DFT results

Crystal	System	Method	Kinetic energy of SiCl₃ along the surface normal at t = 22.79 fs [eV]	Kinetic energy of SiCl₃ along the surface normal at t = 46.99 fs [eV]	Kinetic energy of SiCl₃ along the surface normal at t = 77.79 fs [eV]	Kinetic energy of SiCl₃ along the surface normal at t = 121.79 fs [eV]	Kinetic energy of SiCl₃ along the surface normal at t = 200.99 fs [eV]
H/Si₀.₅Ge₀.₅(100)-(2×1) (1 H per dimer atom) + HCl (4.9 nm⁻²)	recoil ejection of SiCl3 from the surface, COM kick to SiCl₃ along the outward normal, E_recoil = 3.918 eV, 1 Si-Ge bond to slab, group's Si at depth 1.18 Å from topmost atom, A_cell = 1.22 nm², T = 0 K, one run	r2SCAN molecular dynamics	3.26	2.32	1.39	0.56	0.14